Calculated properties

With DD-r2SCAN, we obtain for a selenium–arsenic defect pair (Se_{Si}–As_{Si}) in diamond cubic Si (Fd3̄m, cubic) (global-minimum configuration found for each charge state) an E(0/+1) - E_VBM of 0.90 eV, a pressure coefficient of the energy separation from the VBM up to the (+1/0) level of -7 meV/GPa and a d[E_C − ε(+1/0)]/dP of -10 meV/GPa.
With r2SCAN+rVV10, we obtain for the reaction O-H* + O-Ta(NtBu)(NEt2)2* → (O)2Ta(NtBu)(NEt2)* + HNEt2 (later ligand exchange; following O-H* + Ta(NtBu)(NEt2)3 → O-Ta(NtBu)(NEt2)2* + HNEt2; the grafted Ta is bonded to one O and one OH of the surface) on hydroxylated hexagonal La2O3(0001), with 10.0 OH per nm² (1.20 nm² cell) (remark: other bonds change too) a d(H–N) at the TS (bond formed) of 1.26 Å, a d(Ta–O) at the TS (bond formed) of 2.84 Å, a d(O–H) at the TS (bond cleaved) of 1.28 Å, a d(Ta–N) at the TS (bond cleaved) of 2.28 Å and a lower-bound estimate of the transition structure's imaginary frequency of 1020 1/cm.
With PBEsol ΔSCF on r2SCAN+rVV10 geometries, we obtain for a surface Ge atom (bonded to 3 Ge, and to Co of the adsorbate; 0.5 Å below the adsorbate-free surface's top heavy atom) beside intact adsorbed dicobalt hexacarbonyl tert-butylacetylene on bare (100)-oriented germanium surface with asymmetric dimers in a primitive (2×2) pattern (coverage 0.78 × 10¹⁴ cm⁻²) (remark: its lab check passed, but had no case like this; partly dissociated, with a bond stretched by over 18%; a 3p hole stands in for the 3d one) a Ge 3d5/2 binding energy (referenced to the vacuum level of the adsorbate-free surface, calibrated to one measured line) of 33.84 eV and a ΔBE(Ge 3d5/2) vs. the substrate peak of 0.02 eV.
With PBEsol (partly with r2SCAN force constants) + T-matrix and Boltzmann transport, we obtain for an arsenic atom occupying a gallium lattice site in ZnInGaO₄ (R3m, rhombohedral) (modeled as ordered, uncharged defects at 1E20/cm³) (remark: the same calculation in r2SCAN missed its lab check; the real, disordered material conducts heat much less well) an average phonon-defect scattering rate at 0.5 THz due to force-constant changes only of 0.077 ns⁻¹, an average phonon-defect scattering rate at 1 THz due to force-constant changes only of 1.6 ns⁻¹ and an average phonon-defect scattering rate at 1.5 THz due to force-constant changes only of 16 ns⁻¹.
With HSE, we obtain for a sodium atom occupying an aluminum lattice site in wurtzite AlN (charge 0, spin 1, about Cs symmetry, nucleus: Al with 4 N at 1.87 to 1.91 Å, 1.91 Å from the atom with the most spin, mean of 2 alike) a ²⁷Al nuclear quadrupole coupling constant (NQCC) of 6.32 MHz, an electric field gradient asymmetry parameter of 0.12, a net spin within the atom's Voronoi cell of 0.000 electrons, a site-projected net spin of s character (PAW sphere) of -0.003 electrons, a spin-up minus spin-down p occupation in the atom's PAW sphere of -0.005 electrons and an atomic d spin population ρ_d (PAW sphere) of 0.004 electrons.
Calculations on a shorted capacitor of polar (Pca21) Hf0.5Zr0.5O2 (001) on Ti-ended TiN(111) and under Ta-ended TaN(111) (8 cation planes thick, ordered alloy, rock-salt TiN and rock-salt TaN strained to fit the film, abrupt single-domain model, polarization counted from cubic fluorite, polarized toward the top interface, at the interface that the polarization points toward) with r2SCAN+rVV10 (remark: not checked against measurements) yield an areal density of O(film)–Ta(electrode) contacts of 10.1 per nm², a minimum distance between O in the film and Ta in the electrode of 2.00 Å, an average length of interfacial contacts between O atoms of the film and Ta atoms of the electrode of 2.13 Å, an areal density of Zr(film)–Ta(electrode) contacts of 15.1 per nm², a minimum distance between Zr in the film and Ta in the electrode of 2.89 Å and an average length of interfacial contacts between Zr atoms of the film and Ta atoms of the electrode of 3.31 Å.
With r²SCAN, we obtain for cleavage fracture on (110) planes in SrTiO₃ (Pm3̄m, cubic) (Pm-3m perovskite, cleavage through an atomic plane with its atoms shared between the two fracture surfaces, O termination on both) (remark: in r2SCAN the structure is unstable, or nearly so, even before it's strained; this cut was chosen for its relaxed work, and a flat one may break fewer bonds) a normal traction T_n at rigid opening δ = 0.15 Å of 17.6 GPa, a normal traction T_n at rigid opening δ = 0.3 Å of 27.1 GPa, a normal traction T_n at rigid opening δ = 0.45 Å of 31.3 GPa, a normal traction T_n at rigid opening δ = 0.55 Å of 31.9 GPa, a normal traction T_n at rigid opening δ = 0.6 Å of 31.8 GPa and a normal traction T_n at rigid opening δ = 0.8 Å of 29.5 GPa.
With optB88-vdW//rev-vdW-DF2, we obtain for the decomposition of Ni(CH₂CHCH₂)₂* to Ni(CH₂CHCH₂)(CH₂CHCH)* + H* over Ni/Si-terminated NiSi(111) in the presence of coadsorbed CH₃ (5.2 nm⁻²) (surface cell area 1.16 nm²) (remark: the same calculation in rev-vdW-DF2 missed its lab check on clean surfaces' barriers; the surface itself rearranges; the layer rearranges into a higher form than its reference, and a lower one may exist) an activation barrier relative to the adsorbed reactant of 1.62 eV and a transition-state level on the energy profile, with the gas-phase reactant as zero of 0.97 eV.